Computed values

Task: estimate the rev-vdW-DF2 result for the reaction Ru(acac)(CO)* → Ru(CO)* + acac* on Ru(10-15) (acac: acetylacetonate) (remark: the barrier may be too low, as DFT didn't follow the whole path).
Answer: Ru-O separation at the saddle point for the dissociating bond 2.80 Å, magnitude of the imaginary frequency at the transition state in the rigid-slab approximation 60 cm-1, net Bader charge of the adsorbate at the transition state -1.08 e and ZPE(TS) − ZPE(reactant state) -0.01 eV